Computed values

W3VS7Se (P3m1), Br substituting for Se, 1 in 4
functional: r²SCAN+D3(BJ)
lattice constant a: 3.182 Å
lattice constant c: 24.60 Å
mean distance from the doped site to its 3 nearest neighbours: 2.593 Å
change in volume per atom: -0.721 %

AgCd₂GaTe₄ (I4̄2m), Sn-on-Ga substitution, 1/4 substitution
functional: r2SCAN
lattice constant a: 6.495 Å
lattice constant c: 12.76 Å
mean distance from the doped site to its 4 nearest neighbours: 2.910 Å
change in volume per atom: 2.098 %

wurtzite ZnSe (P6₃mc), C-on-Zn substitution, 1/18 substitution
functional: r2SCAN
lattice constant a: 3.985 Å
lattice constant c: 6.543 Å
mean distance from the doped site to its 4 nearest neighbours: 2.312 Å
change in volume per atom: -1.163 %

NbMo4SSe9, sheet
functional: r2SCAN
lattice constant a: 5.800 Å
lattice constant b: 16.72 Å
height between the outermost atoms: 3.362 Å

HfSnS2Te2 (P-3m1), Se substituting for S, 1 in 8
functional: r²SCAN+D3(BJ)
lattice constant a: 3.808 Å
lattice constant c: 12.71 Å
mean distance from the doped site to its 3 nearest neighbours: 2.715 Å
change in volume per atom: 1.006 %

NaZr2VF11 (C2/m), Mo substituting for V, 1 in 4
functional: HSE06
lattice constant a: 9.209 Å
lattice constant b: 6.823 Å
lattice constant c: 7.820 Å
mean distance from the doped site to its 6 nearest neighbours: 2.142 Å
change in volume per atom: 0.737 %

ZrTi3Mn2 (P4/mmm), V substituting for Mn, 1 in 8
functional: r2SCAN
lattice constant a: 3.052 Å
lattice constant c: 10.27 Å
mean distance from the doped site to its 8 nearest neighbours: 2.672 Å
change in volume per atom: 3.112 %

cubic double perovskite Sr₂AlTaO₆, Mn-on-Ta substitution, 1/4 substitution
functional: r2SCAN
lattice constant a: 7.751 Å
mean distance from the doped site to its 6 nearest neighbours: 1.920 Å
change in volume per atom: -1.651 %

MgCdZnSe3 (P63mc)
functional: r2SCAN
lattice constant a: 4.177 Å
lattice constant c: 20.59 Å

Zr2CoNi (P21/m), Al substituting for Co, 25% Al
functional: r2SCAN
lattice constant a: 5.364 Å
lattice constant b: 4.102 Å
lattice constant c: 6.506 Å
mean distance from the doped site to its 9 nearest neighbours: 2.785 Å
change in volume per atom: 3.201 %

Sr₂OI₂ (Ibam), Te-on-I substitution, 1/12 substitution
functional: HSE06
lattice constant a: 7.641 Å
lattice constant b: 13.02 Å
lattice constant c: 6.494 Å
mean distance from the doped site to its 10 nearest neighbours: 3.725 Å
change in volume per atom: -0.140 %

CrRu₂Zn (P4/mmm), Mg-on-Zn substitution, 25% Mg doping
functional: PBEsol
lattice constant a: 2.885 Å
lattice constant c: 6.225 Å
mean distance from the doped site to its 14 nearest neighbours: 2.777 Å
change in volume per atom: 1.247 %

B2 VRu, Mn-on-vanadium substitution, 1/16 substitution
functional: r2SCAN
lattice constant a: 2.996 Å
mean distance from the doped site to its 8 nearest neighbours: 2.637 Å
change in volume per atom: 1.000 %

GeSiC (P1), As-on-Ge substitution (site 3 of 4), 1/8 substitution
functional: r2SCAN
lattice constant a: 3.288 Å
lattice constant b: 6.025 Å
lattice constant c: 9.342 Å
mean distance from the doped site to its 4 nearest neighbours: 2.310 Å
change in volume per atom: 1.952 %

ZrSnPtS6 (Cm)
functional: r²SCAN+rVV10
lattice constant a: 18.28 Å
lattice constant b: 3.628 Å
lattice constant c: 5.827 Å
density: 5.134 g/cm³
mean distance to the nearest neighbour: 2.461 Å
β of the conventional cell: 90.72 °

TaPtCu₄ (F4̄3m), Ni-on-Cu substitution, 1/16 substitution
functional: r2SCAN
lattice constant a: 6.733 Å
mean distance from the doped site to its 6 nearest neighbours: 2.383 Å
change in volume per atom: -0.305 %

CrTiSiN (R3m)
functional: r2SCAN
lattice constant a: 2.929 Å
lattice constant c: 19.01 Å
density: 5.007 g/cm³
mean distance to the nearest neighbour: 2.173 Å
shortest distance between two atoms: 1.987 Å

Ni₂B (I4/mcm), Rh-on-Ni substitution, 1/16 substitution
functional: r2SCAN
lattice constant a: 4.959 Å
lattice constant c: 4.252 Å
mean distance from the doped site to its 15 nearest neighbours: 2.496 Å
change in volume per atom: 2.200 %

La6PtSe5 (C2/m)
functional: r2SCAN
lattice constant a: 7.513 Å
lattice constant b: 12.96 Å
lattice constant c: 7.491 Å

GdTlSe₂ (R3̄m), Hg-on-Tl substitution, 1/7 substitution
functional: PBEsol
lattice constant a: 4.142 Å
lattice constant c: 22.65 Å
mean distance from the doped site to its 6 nearest neighbours: 3.217 Å
change in volume per atom: -0.893 %

ZrRu₂Si₂ (I4/mmm)
functional: r2SCAN
lattice constant a: 4.078 Å
lattice constant c: 9.328 Å

antiferroelectric KCN, S-on-N substitution, 1/8 substitution
functional: HSE06
lattice constant a: 4.305 Å
lattice constant b: 6.222 Å
lattice constant c: 5.381 Å
mean distance from the doped site to its nearest neighbour: 1.598 Å
change in volume per atom: 3.837 %

hexagonal ZnTiO₃, Cd-on-Zn substitution, 25% Cd doping
functional: HSE06
lattice constant a: 5.113 Å
lattice constant c: 14.14 Å
mean distance from the doped site to its 6 nearest neighbours: 2.285 Å
change in volume per atom: 3.474 %

SrInBF₆ (P1)
functional: rVV10
lattice constant a: 4.494 Å
lattice constant b: 4.953 Å
lattice constant c: 7.458 Å
density: 3.484 g/cm³
mean distance to the nearest neighbour: 1.819 Å
mean spacing of the layers: 7.416 Å

CdI2-type NiO₂, Be-on-O substitution, 1/18 substitution
functional: HSE06+D3
lattice constant a: 2.776 Å
lattice constant c: 4.542 Å
mean distance from the doped site to its 3 nearest neighbours: 1.573 Å
change in volume per atom: 0.981 %

Nb₂AlC MAX phase, Fe-on-Al substitution, 12.5% Fe doping
functional: r2SCAN
lattice constant a: 3.104 Å
lattice constant c: 13.95 Å
mean distance from the doped site to its 12 nearest neighbours: 2.986 Å
change in volume per atom: 0.093 %

Mg4Ag2Cu (R-3m)
functional: r2SCAN
lattice constant a: 4.575 Å
lattice constant c: 22.00 Å

Si₇C₃Ge₄ (P1), Ga-on-Si substitution (site 6 of 7), 1/14 substitution
functional: r2SCAN
lattice constant a: 3.487 Å
lattice constant b: 6.177 Å
lattice constant c: 10.87 Å
mean distance from the doped site to its 3 nearest neighbours: 2.156 Å
change in volume per atom: 0.630 %

IrSn₂ (Fm3̄m), Ti-on-Sn substitution, 1/16 substitution
functional: r2SCAN
lattice constant a: 6.340 Å
mean distance from the doped site to its 4 nearest neighbours: 2.656 Å
change in volume per atom: -1.034 %

ScAuSnS2Se (Cmcm), Ag substituting for Au, 1 in 6
functional: r2SCAN
lattice constant a: 3.874 Å
lattice constant b: 14.21 Å
lattice constant c: 10.25 Å
mean distance from the doped site to its 2 nearest neighbours: 2.416 Å
change in volume per atom: -0.093 %

damiaoite (PtIn₂), Ga-on-In substitution, 6.25% Ga doping
functional: r2SCAN
lattice constant a: 6.378 Å
mean distance from the doped site to its 4 nearest neighbours: 2.681 Å
change in volume per atom: -1.200 %

CaNiAl, (010) surface slab, ~8 Å thick, indexed on the ordered crystal's axes
functional: PBEsol
lattice constant a: 5.394 Å
lattice constant b: 5.561 Å
mean distance to the nearest neighbour: 2.535 Å
height between the outermost atoms: 6.392 Å